Simulation summary

According to RS-DDH, RbSeO4 (P-1) has a calculated lowest direct band-gap energy E<sub>dir</sub> of 7.544 eV.
At the HSE level, Al6 B1 N8 Y1 (P3m1, trigonal) shows a calculated lowest direct band-gap energy E<sub>dir</sub> of 3.800 eV and a harmonic mean of the directional hole effective masses of 1.163 m0.
According to HSE, ordered Mg<sub>0.25</sub>Cd<sub>0.75</sub>Te (P-4m2, tetragonal) has a calculated lowest direct band-gap energy E<sub>dir</sub> of 1.972 eV and a harmonic mean of the directional hole effective masses of 0.276 m0.
According to TASK, ordered Ga<sub>0.875</sub>Al<sub>0.125</sub>Se<sub>0.625</sub>S<sub>0.375</sub> (P3m1, trigonal) has a calculated lowest direct band-gap energy E<sub>dir</sub> of 2.585 eV.
At the SCAN level, I3 In1 K1 (R-3, rhombohedral) shows a calculated lowest direct band-gap energy E<sub>dir</sub> of 1.240 eV.
At the HSE level, Al1 Ga5 P4 Sb2 (P3m1, trigonal) shows a calculated lowest direct band-gap energy E<sub>dir</sub> of 0.178 eV.
At the GW (G0W0 from r2SCAN) level, Ca3 Cd1 O4 (Pmmm, orthorhombic) shows a calculated lowest direct band-gap energy E<sub>dir</sub> of 4.457 eV and a median of the optical transition energies of 10.33 eV.
According to mBEEF, SnGeSeTe (R3m) has a calculated lowest direct band-gap energy E<sub>dir</sub> of 0.470 eV.
At the evGW0@r2SCAN level, Ca2 Ga4 O9 Sr1 (R32, rhombohedral) (with the lattice vectors of SrCa<sub>2</sub>In<sub>4</sub>O<sub>9</sub>) shows a calculated lowest direct band-gap energy E<sub>dir</sub> of 2.736 eV.
According to HSE, anticotunnite Li<sub>2</sub>O (at 16 GPa) has a calculated lowest direct band-gap energy E<sub>dir</sub> of 9.113 eV and a harmonic mean of the directional hole effective masses of 1.390 m0.
At the HSE level, Bi4 Se8 Si1 (F-43m, cubic) shows a calculated lowest direct band-gap energy E<sub>dir</sub> of 1.994 eV.
According to HLE17, MgC2 (P42/mnm) has a calculated lowest direct band-gap energy E<sub>dir</sub> of 3.646 eV.
According to r²SCAN, ordered Ba<sub>0.5</sub>Ca<sub>0.5</sub>TiO<sub>3</sub> (Amm2, orthorhombic) ((010)-plane biaxial strain: -1.5%) has a calculated lowest direct band-gap energy E<sub>dir</sub> of 2.781 eV.
According to LDA, a freestanding sheet of ordered SnSe<sub>0.5</sub>Te<sub>0.5</sub> (remark: doubtful: the gap is so narrow that the bands may be crossed or inverted) has a calculated lowest direct band-gap energy E<sub>dir</sub> of 0.268 eV.
At the GGA-PBEsol level, ordered Ba<sub>1.5</sub>Sr<sub>0.5</sub>GeO<sub>3</sub> (P-3m1, trigonal) shows a calculated lowest direct band-gap energy E<sub>dir</sub> of 2.391 eV.
According to r2SCAN+D3(BJ), Cd1 Te1 (R-3m, rhombohedral) has a calculated lowest direct band-gap energy E<sub>dir</sub> of 1.000 eV. In the lab, Cd1 Te1 (F-43m) shows a band gap of 1.56 eV (bulk).